{"formula": "CoSc3O7", "sg": "Amm2, no. 38", "xc": "DFT (r2SCAN)", "largest atomic magnetic moment [μB]": 1.31, "μ0M [T]": 0.20, "energy of the lowest non-ferromagnetic order relative to the ferromagnetic state [meV per magnetic atom]": 5}